Simulation summary

Crystal & Symmetry & System & Method & Remark & Resistivity at 295 K for a film thickness of 5 nm [micro-ohm cm] & Resistivity at 295 K for a film thickness of 10 nm [micro-ohm cm] & Resistivity at 295 K for a film thickness of 20 nm [micro-ohm cm] \\
\hline
Pd₂B & Pnnm & monocrystalline with (001) top facet, current flow along [100], zero surface specularity & r²SCAN + a Boltzmann size-effect model & not checked against measurements; its bulk resistivity comes from a calculation that missed its lab check & 16.9 & 13.3 & 11.5 \\